First-principles data

Q: What does r2SCAN-L give for Sc2HfS4 [Cmmm]?
A: The average DOS within approximately ±0.2 eV of the Fermi level is 0.437 states/eV per atom.